DFT results

At the r²SCAN+rVV10 with HSE06 band edges level, Y<sub>2</sub>C(0001) on hexagonal MoS<sub>2</sub>(0001) (remark: this method failed a lab check: a barrier's change between two metals on one substrate) shows a barrier height Φ<sub>Bn</sub> of 0.631 eV and a barrier height Φ<sub>Bp</sub> of 0.815 eV.